GGA-PBEsol predicts that an atomically thin sheet of BiSb3Se3Te3 has an ionization energy of 5.14 eV.
GGA-PBE gives an atomically thin sheet of CdTeMoO6 (biaxially strained in plane by +0.5%) an ionization energy of 7.76 eV.
GGA-PBE gives an atomically thin sheet of tungsten diselenide (WSe2) (lattice parameters set to WS2 values) an ionization energy of 4.94 eV.
revPBE predicts that a sheet of ZrSSe (on the lattice of SnSSe) has an ionization energy of 5.83 eV.
r2SCAN meta-GGA predicts that an atomically thin sheet of CdZnCl4 (biaxially strained in plane by +2%) has an ionization energy of 8.34 eV.
PBE0@PBE gives an atomically thin sheet of Sb4Se5S an ionization energy of 6.36 eV.
r²SCAN+D3(BJ) gives a sheet of Ge3Si3P4As2 (+2% biaxial strain in its plane) (remark: doubtful) an ionization energy of 5.85 eV.
GGA-PBEsol gives an atomically thin sheet of Ge2SSe an ionization energy of 4.24 eV.
revPBE gives a sheet of SnAsSe an ionization energy of 5.71 eV.
LAK gives an atomically thin sheet of RuNiCl6 (biaxially strained in plane by +1%) an ionization energy of 6.66 eV.
HSE06@PBE gives a sheet of Mg2SnBr6 (-3% biaxial strain in its plane) an ionization energy of 6.73 eV.
HSEsol predicts that a sheet of MnBi2S4 has an ionization energy of 6.22 eV.
GGA-PBEsol predicts that a sheet of HfS2 (+4% uniaxial strain along a shortest lattice vector) has an ionization energy of 6.29 eV.
PBEsol+D3(BJ) predicts that an atomically thin sheet of BiSbTe3 (biaxially strained in plane by -1%) has an ionization energy of 4.89 eV.
PW91 gives a sheet of Mg2SnSe6S (remark: doubtful) an ionization energy of 6.27 eV.
r²SCAN+D4 predicts that an atomically thin sheet of InBiSb4Se6Te3 (remark: doubtful) has an ionization energy of 5.52 eV.
r2SCAN meta-GGA predicts that a sheet of SnS (+3% biaxial strain in its plane) (remark: doubtful: it relaxed to a cell whose proportions differ from the given one's by over 8%) has an ionization energy of 5.17 eV.
r2SCAN meta-GGA predicts that a sheet of MnI2 (remark: not the ground state) has an ionization energy of 5.98 eV.
GGA-PBEsol gives an atomically thin sheet of InGaSSe (remark: doubtful) an ionization energy of 5.73 eV.
DFT-LDA predicts that an atomically thin sheet of CdSn3O4 (in-plane uniaxial ε = +1%, ⊥ shortest lattice translation) (remark: doubtful) has an ionization energy of 4.50 eV.
r²SCAN+SOC gives a sheet of PtMoSe3Te (remark: doubtful) an ionization energy of 5.56 eV.
PBE0@PBE predicts that a sheet of WMoTe4 has an ionization energy of 5.28 eV.
GGA-PBE gives an atomically thin sheet of InSbSeTe2 an ionization energy of 5.04 eV.
HSE06@PBE gives an atomically thin sheet of germanium monosulfide (GeS) (biaxially strained in plane by -1%) an ionization energy of 5.30 eV.